Calculated properties

compound; space group; system; functional; remark; result
F_i in an m-HfO2(001) stack with TiN(111) electrodes on both sides; -; 1.3 Å from the outermost atomic plane of the electrode at interface 1, 6.3×10¹³ cm⁻²; DFT (PBEsol); "one site in one model; not checked against measurements"; formation energy at the electrode's Fermi level (against F2 molecules) -4.23 eV
reaction Co(CH2CHCH2)(CO)3(g) + 2 SiCl4(g) + 3 H2(g) → CoSi2(s) + 3/2 C2H2(g) + 3 CO(g) + 8 HCl(g); -; -; ωB97M(2) with measured sublimation enthalpies and rev-vdW-DF2's formation energy of the solid; the same calculation in ωB97M-V missed its lab check; reaction enthalpy at 298 K 11.28 eV
In_6 on hydroxylated monoclinic HfO2(-111) (2.3 terminal, 2.3 bridging OH per nm²); -; most stable horizontal arrangement; r2SCAN+rVV10; the flat form isn't level; "shortest In-In distance within the cluster 2.88 Å; shortest distance to a surface O atom 2.35 Å; net Bader charge on the cluster 0.69 e; net Hirshfeld spin moment on the cluster 0.0 μB; adhesion energy against the free cluster frozen in this shape (positive if bound) 3.30 eV"
splitting of CH3OH* into CH3* + OH* on the mixed hafnium/nitrogen-terminated HfN(100) surface; -; -; rev-vdW-DF2; this method missed its lab check; "activation barrier from the adsorbed reactant 0.88 eV; energy of the transition state relative to the gas-phase reactant -0.02 eV"
elementary step CH3CHCH2* → CH3CHCH* + H* on the Al/Cu-terminated θ-CuAl2(101) surface; -; -; optB88-vdW//rev-vdW-DF2; the same calculation in rev-vdW-DF2 missed its lab check; "activation barrier from the adsorbed reactant 1.09 eV; energy of the transition state relative to the gas-phase reactant 0.61 eV"
half-monolayer (2×1) phase of O in triply coordinated sites on Mo(110); -; W atom (bonded to 5 Cl, and to O of the surface) of intact adsorbed WCl5, coverage 0.89 × 10¹⁴ cm⁻²; r2SCAN on r2SCAN+rVV10 geometries; "partly dissociated, with a bond stretched by over 18%; at best metastable, as a reacted form is lower; may include a change of magnetic state"; "Bader charge of W (with the core hole, counting its charge) 1.75 e; local spin moment of W (with the core hole) -2.04 μB; adsorbate's gain of Bader electrons with the core hole (which overstates the charge transfer) 1.11"
cubic boron nitride (BN); F-43m, no. 216; boron-site nickel (NiB), charge +1, spin 1, about Cs symmetry, nucleus: B with 4 N at 1.55 to 1.56 Å, 2.63 Å from the atom with the most spin, mean of 3 alike; PBEsol on HSE06 geometries; -; "isotropic ¹¹B hyperfine coupling a 1.22 MHz; axial ¹¹B hyperfine coupling b (A∥ = a + 2b) 0.95 MHz; quadrupole coupling eQVzz/h of ¹¹B 0.38 MHz; net spin on the atom (in its Voronoi cell) 0.005 electrons"
amorphous WO3; -; one H2 molecule, at one cell's bottleneck, centred 3.17 Å from the nearest atom of the undisturbed glass, closest contact H to O 3.09 Å; r2SCAN+rVV10; "not checked against measurements; a learned potential made the glass; its cells are open ones, with large voids; a lower path may be missing; the top is approximate, as no saddle converged"; "barrier to permeation (highest point of the easiest path through the glass, relative to the free gas) -0.05 eV; barrier to diffusion (highest point of the easiest path through the glass, relative to the lowest site) 0.08 eV; zero-point correction to the barrier to permeation 0.03 eV"
amorphous indium gallium zinc oxide with an atomic ratio of In:Ga:Zn = 2:1:3; -; "In atom (bonded to 6 O; 3.56 Å from the defect) at interstitial H (charge +1; as a hydroxyl; nearest metals Zn at 2.4 Å, In at 2.5 Å, Zn at 2.7 Å, In at 2.7 Å and Ga at 3.0 Å)"; DFT (r2SCAN); "such values missed their lab check, which had only other elements; a learned potential made the glass; includes a lasting rearrangement of the glass"; "quadrupole coupling C_Q of ¹¹⁵In 288 MHz; field-gradient asymmetry η 0.81"
a-LaAlO3; -; reaction La-O + H2 → La-H + H-O of one molecule with one La-O bond, one 2.79 Å bond, chosen for its low-lying saddle point, between the attacked La (bonded to 6 O) and the leaving O (bonded to 4 La, at 87°, 127° and 130° to the bond); PBE0-D3(BJ) on r2SCAN+rVV10 geometries; "barely checked against measurements; a learned potential made the glass; probably about 0.2 eV too low, to judge by coupled cluster on molecules; the search is unsure in glasses with a metal; the attacked bond doesn't fully break"; "transition-state energy (relative to the free gas and the empty glass) 0.22 eV; activation barrier (from the molecule's lowest state beside the bond) 0.29 eV"
tetragonal strontium titanium oxide; I4/mcm, no. 140; titanium-site ruthenium (RuTi), charge -1, spin 1/2, about C4h symmetry, nucleus: O with 2 Ti at 1.94 to 1.98 Å and 2 Sr at 2.66 to 2.69 Å, 4.26 Å from the atom with the most spin, mean of 4 alike; hybrid DFT (HSE06); some of the distortion may be the host's own; "isotropic ¹⁷O hyperfine coupling a -0.54 MHz; axial ¹⁷O hyperfine coupling b (A∥ = a + 2b) -0.56 MHz; quadrupole coupling eQVzz/h of ¹⁷O -1.17 MHz; field-gradient asymmetry η 0.06; net spin on the atom (in its Voronoi cell) 0.003 electrons; net p spin on the atom (in its PAW sphere) 0.002 electrons"
2D Si2SSe (SnS prototype), top Si+S, bottom Si+Se; -; energy-minimized from a polar starting model; HSE06 on r2SCAN+rVV10 geometries; "not checked against measurements; another form is lower than the polar one"; "valence band maximum relative to the vacuum above (at Γ) -5.681 eV; conduction band minimum relative to the vacuum above (at Y) -3.705 eV"
interstitial Ag atom in amorphous hydrogenated silicon carbonitride, a-SiCN:H, containing 39 at.% H; -; charge q = 0, average of all cells; DFT (r2SCAN); the glass is a bond-switching model; "Bader charge of Ag (at the transition state of migration) 0.06 e; net spin moment (at the transition state of migration) 1 μB; distance from Ag to its nearest atom (at the transition state of migration) 2.05 Å; strain energy of the glass (at the transition state of migration) 0.13 eV"
YAl; Cmcm; antisite disorder, long-range order parameter 0.75, where 1 is ordered and 0 random; DFT (PBEsol); "even the perfect host changes shape in PBEsol, so it may not keep this structure; the lattice partly rebuilt itself on relaxing; a cell changed shape, which a film might not allow"; "density of states at the Fermi level 0.91 states/(eV atom); energy above the perfect crystal 0.099 eV/atom"
amorphous indium-zinc oxide (5:1 In:Zn); -; "O atom (bonded to 2 In and 1 Zn; 3.31 Å from the defect) at an O vacancy holding one H (charge -1; as H on metal; the missing O was bonded to 4 In; nearest metals In at 1.7 Å, In at 2.4 Å, In at 2.4 Å, In at 2.8 Å and Zn at 3.4 Å)"; DFT (r2SCAN); "not checked against measurements; a learned potential made the glass; metals trap two of the electrons, and in HSE06 such forms are almost never as stable as charge +1; without the cell's charged background, about 0.2 eV higher per unit of positive charge; with the core hole its sign may differ"; "initial-state O 1s binding-energy shift (relative to its element's mean in the defect-free film) -0.21 eV; initial-state O 1s binding-energy shift (relative to the same atom without the defect) -0.08 eV"
α-quartz silicon dioxide; P3221, no. 154; complex formed by oxygen-site nitrogen and silicon-site hafnium (NO–HfSi), charge +1, spin 1, about C1 symmetry, nucleus: O with 2 Si at 1.60 to 1.62 Å, 2.62 Å from the atom with the most spin; hybrid DFT (HSE06); -; "isotropic ¹⁷O hyperfine coupling a -9.37 MHz; axial ¹⁷O hyperfine coupling b (A∥ = a + 2b) -2.47 MHz; quadrupole coupling eQVzz/h of ¹⁷O -5.11 MHz; field-gradient asymmetry η 0.17; net spin on the atom (in its Voronoi cell) 0.032 electrons; net s spin on the atom (in its PAW sphere) 0.002 electrons"
decomposition of surface-bound RuOF4 to surface-bound RuF4 and O on Ru(0001) with 11.8 coadsorbed Si atoms per nm²; -; periodic surface cell of 1.02 square nanometres; harmonic transition-state theory on RPBE//rev-vdW-DF2; "the surface itself rearranges; an adsorbed state may be short-lived; it may split as it lands; the layer has a lower arrangement that the search missed; no saddle was found on the path; may be too fast, as any rise to the separated fragments isn't counted; further bonds break past the saddle"; "log10 of the forward rate constant in s⁻¹ (200 °C) 13.0; log10 of the forward rate constant in s⁻¹ (300 °C) 13.1; log10 of the forward rate constant in s⁻¹ (400 °C) 13.1"
Ga–Sb bond cleavage in GaCl2(H2O)-SbH2 (a cluster model of GaSb) by HBr in aqueous solution; -; pathway with the new ligand coordinating to the metal first, 3 additional explicit waters, preformed etchant complex at 1 mol/L; PBE0-D3(BJ)/SMD//B3LYP-D4; "this method missed its lab check; the metal has fewer neighbors than in many solids, so may react far more easily than its film; the metal may hold too few waters; ωB97M-V's barriers on metals are below measured ones"; log10 of the Eyring rate per bond in s⁻¹ (25 °C, 1 mol/L of preassociated etchant) 0.4
COOH adsorbed on the (111) surface of Ir precovered with 2.5 Me-amd per nm²; -; 1.61 nm² cell, Me-amd: N,N'-dimethylacetamidinate; RPBE//rev-vdW-DF2; the same calculation in rev-vdW-DF2 missed its lab check on clean surfaces; formation energy (against H2O(g), CH4(g) and H2(g)) 2.21 eV
Si-terminated hexagonal MoSi2(10-11) with one Mo atom 4.6 Å below the surface replaced by H; -; H in a side position in the vacancy, including vacancy formation; rev-vdW-DF2; -; "height of H above the clean surface's top atoms -3.54 Å; displacement of H from the lattice site 1.37 Å; distance from H to the nearest Si 1.71 Å; Bader charge of H -0.62 e; largest displacement of a host atom 0.15 Å"
O-vacancy defect near the interface between Si4O5N2 and Si(001); -; d = 4.7 Å from interface 1 into a-Si4O5N2, local coordination 2 × Si; DFT (r2SCAN); "one site in one model; the defect moves or rebonds away from this site; its rebonding leaves an atom further out short of a bond; the same calculation in HSE06 missed its lab check"; transition level above valence band of Si (+1/0) 0.10 eV
Ga7AlAs8; F-43m; Rh on Ga's site, an ordered alloy, on the 4a site with 4 As neighbours at a mean 2.46 Å; G₀W₀@r2SCAN + r2SCAN relaxation energies; "spin-orbit coupling matters here, and is left out; less sure for a partly filled d or f shell; a charge may not be stable; not converged with the cell's size; not checked against measurements"; transition level above valence band (+2/+1) 0.09 eV
hydroxylated anatase TiO2(001) at a terminal OH coverage of 4.7 nm⁻²; -; C atom (bonded to 2 H, C and Si) of intact adsorbed Si(nPr)(OMe)3, coverage 0.78 × 10¹⁴ cm⁻²; r2SCAN on r2SCAN+rVV10 geometries; the real surface's full reconstruction is left out; "Bader charge of C (ground state) -0.65 e; Bader charge of C (with the core hole, counting its charge) -1.34 e; adsorbate's gain of Bader electrons with the core hole (which overstates the charge transfer) 0.16"
polar orthorhombic HfO2 (space group Pca2_1) with 12.5% of the cations replaced by Gd and 6.25% of the anions replaced by F; -; cell and ions relaxed to zero stress, single Hf28Gd4O60F4 SQS cell; DFT (PBEsol); "not checked against measurements; 4f levels left out"; calculated band gap (counting any defect levels) 4.31 eV